Computed values

Formula & Space group & Case & Method & Remark & Substitutional energy [eV] \\
\hline
MoN & P6$_{3}$/mmc, no. 194 & Ru dopant on a Mo site (site 1 of 2), 1/16 substitution & DFT-PBE & - & 2.5 \\
MgSiN$_{2}$ & R$\bar{3}$m, no. 166 & Au dopant on a Mg site, 1/7 substitution & DFT-PBE & - & 6.7 \\
Hf$_{2}$CN & P$\bar{1}$, no. 2 & Ta dopant on a Hf site (next to 2 C and 4 N), 1/16 substitution & SevenNet-0 (machine-learned potential) & - & 1.2 \\
WNbS$_{2}$Se$_{2}$ & P3m1, no. 156 & P dopant on a Se site (next to 3 Nb), 1/8 substitution & DFT (LDA) & doubtful: it includes the strain energy of another functional's geometry & 1.5 \\
LaAgAl$_{3}$ & I4mm, no. 107 & Si dopant on an Al site (5-fold site), 1/27 substitution & DFT-PBE & doubtful & -0.1 \\
SiSn & Cm & Ge substituting for Si (site 5 of 5), 1 in 15 & PET-OMAD-S (machine-learned potential) & - & -0.2 \\
ordered IrIn$_{1.25}$Ga$_{0.75}$ & P$\bar{4}$3m, no. 215 & Cd dopant on a Ga site, 1/6 substitution & DFT-PBEsol & - & 0.6 \\
CdSnSb$_{2}$ & R3m, no. 160 & Ga dopant on a Cd site, 1/7 substitution & DFT-PBEsol & - & -0.3 \\
ordered GaSe$_{0.75}$S$_{0.25}$ & P3m1, no. 156 & Sb dopant on a Se site (site 2 of 3), 1/12 substitution & PET-OMat-S+D3(BJ) (machine-learned potential) & - & 2.0 \\
fluorite-type SrCl$_{2}$ & Fm$\bar{3}$m, no. 225 & Hg dopant on a Sr site, 1/16 substitution & PET-OMat-S (machine-learned potential) & - & 6.2 \\
PbFBr & P4/nmm & S substituting for Br, 1 in 8 & WC & doubtful: it includes the strain energy of another functional's geometry & 2.5 \\
TaN & P6$_{3}$/mmc, no. 194 & P dopant on a N site, 1/18 substitution & DFT-PBEsol & doubtful: it includes the strain energy of another functional's geometry & 4.1 \\